DFT results

Within MACE-MPA-0 (machine-learned potential), In₃PSb₂ (space group #63) (remark: doubtful: the cells may differ in a second way, such as a distortion that only some of them made, so their differences needn't come from the stated change) is found to have a highest zone-centre vibration of the computed cell of 270.1 cm⁻¹ and an energy relative to the I4/mmm order of -24.80 meV/atom.